Computed values

According to PBEsol, an ordered alloy with Be on 1 of 8 Ga sites in GaAs (space group F-43m) (neutral Ga7BeAs8 cell of symmetry F-43m, in tension along [111], other stresses relaxed) (remark: not checked against measurements; earlier instabilities weren't tested) has an ideal tensile strength σ_ideal at the first Cauchy stress maximum of 12.8 GPa, an engineering strain at the peak of the tensile stress–strain curve of 15 % and a change in ideal tensile strength relative to the pure host of -0.8 %.